* LaSH [No. 187], under an applied pressure of 9 GPa: TASK direction-averaged hole mass m$_h$ (harmonic mean) 0.444 mₑ
* Mg5Sn3 [P4/mmm]: PBEsol lowest Γ-point phonon frequency excluding acoustic modes (imaginary reported as negative) 29.93 1/cm